Calculated properties

clean monoclinic HfO₂(001) surface, surface O atom (bonded to H and 2 Hf; 0.1 Å above the adsorbate-free surface's top heavy atom) beside reacted H2O2 (split into HO2 (on Hf) and H (on O)), coverage 0.95 per nm² / HSE06 ΔSCF on r2SCAN+rVV10 geometries (remark: its lab check passed, but had no case like this; the surface is metastable, as it has a lower form; other products may be lower) / BE(O 1s) relative to E_vac of the surface prior to adsorption (single-line experimental calibration) 537.42 eV / O 1s core-level shift with respect to the substrate line 1.38 eV